Simulation summary

InGaZnO4 (R3m) with V on 11.1% of the Ga sites (1.4×10²¹ cm⁻³), crystal with Ga and Zn in separate layers, periodic array of neutral dopants, at the undoped r2SCAN lattice, site symmetry m, no spin-orbit coupling / r2SCAN (remark: not checked against measurements; another form is close in energy, and other methods may prefer it) / band centre of the lowest spin-minority V d band within the conduction band, measured from the valence band maximum: 4.26 eV / E_min(V d, minority spin, CB) − E_VBM: 4.03 eV / top of the lowest minority-spin V d level in the conduction band above the valence band edge: 4.35 eV / occupation of the lowest V d level in the conduction band in the minority-spin channel: 0.0 % / localization on V of the lowest minority-spin V d level in the CB: 69 %